Computed values

a P4mm BaTiO3(001) slab between two SrO-terminated SrRuO3(001) electrodes held at the same potential (13 cation planes thick, ending in TiO2, cubic perovskite SrRuO3 strained to fit the film, abrupt single-domain model, planes counted from the interface that the polarization points away from) was studied in r2SCAN+rVV10 (remark: not checked against measurements), where its out-of-plane polar offset Δz(cation–anion) at cation plane 13 equals 0.03 angstrom.

Within GGA-PBEsol, a NaCl-type MgO–CaO superlattice with (110) orientation (2 and 2 cation planes in turn, stress-free, space group Pmmn, pseudocubic axes a ≤ b, single domain at 0 K and fixed strain) (remark: not checked against measurements; r2SCAN+rVV10 misses the rise in permittivity seen in real (Be,Mg)O films) is found to have a static relative permittivity εr (lowest principal value) of 12.8, an intermediate principal component of the diagonalized static dielectric tensor of 13.6 and an ε_static (largest eigenvalue) of 40.8.

Co adatom layer on Co/Si-terminated CoSi(100) (slab area 1.17 × 10⁻¹⁴ cm² per cell) was studied in rev-vdW-DF2 (remark: the surface itself rearranges; lies above a mixture of thinner and denser layers in rev-vdW-DF2), where its Φ(θ = 5.1 nm⁻²) equals 4.78 eV, its mean atoms-in-molecules (Bader) net charge per adsorbate at 5.1 per square nanometre equals -0.13 e, its Φ(θ = 7.7 nm⁻²) equals 4.84 eV, its mean atoms-in-molecules (Bader) net charge per adsorbate at 7.7 per square nanometre equals -0.10 e, its Φ(θ = 10.2 nm⁻²) equals 5.02 eV and its mean atoms-in-molecules (Bader) net charge per adsorbate at 10.2 per square nanometre equals -0.10 e.

Within r2SCAN+rVV10, cluster of 6 Ti atoms on Ir(111) (not reacted with the substrate) (remark: this method missed its lab check; a larger cell may hold a lower, longer shape) is found to have an energy of the heaped or upright form less the flat-lying form of 2.19 eV.